DFT results

Compound & Symmetry & System & Functional & Remark & Mean density of states in a window of roughly ±0.4 eV centred on E$_F$ [states/eV per atom] \\
\hline
HfWS$_4$ & P$\bar{6}$m2, No. 187 & sulfur-site phosphorus (next to 3 Hf), with 25% phosphorus & rev-vdW-DF2 & - & 0.260 \\
ScBAs$_2$ & Cm, No. 8 & scandium-site cadmium (12-fold site), 1 of 9 replaced & DFT (LDA) & - & 0.290 \\
Ta$_3$CN$_2$ & Cm, No. 8 & nitrogen-site phosphorus (site 1 of 2), 1 of 12 replaced & DFT (LDA) & - & 0.416 \\
ordered WSe$_{0.5}$Te$_{1.5}$ & Pm, No. 6 & tungsten-site niobium (site 2 of 4), with 25% niobium & optB86b-vdW & - & 0.356 \\
Ti2MoNiSi4 & Pm & - & RPBE & - & 0.454 \\
WTe$_2$ & Pmn2$_1$, No. 31 & neutral tellurium monovacancy (site 1 of 4), calculated in a cell of 24 atoms & rev-vdW-DF2 & - & 0.329 \\
AlTi$_4$CN$_2$ & P3m1, No. 156 & titanium-site manganese (site 6 of 8), with 4.17% manganese & DFT-PBEsol & doubtful & 0.407 \\
Ti4NbC2N3 & R3m & O substituting for N (site 1 of 3), 16.7% O & DFT (r2SCAN) & - & 0.396 \\
B2 IrAl & - & neutral iridium monovacancy, calculated in a cell of 32 atoms & DFT (r2SCAN) & doubtful & 0.182 \\
Ni$_2$LuB$_2$C & I4/mmm, No. 139 & nickel-site silver, 1 of 10 replaced & r²SCAN+rVV10 & - & 0.415 \\
Ga$_4$P$_3$N & P$\bar{4}$3m, No. 215 & - & PBEsol+D3(BJ) & doubtful & 0.045 \\
Ti$_3$Zr$_2$HfH$_6$ & Pm, No. 6 & - & revPBE & - & 0.614 \\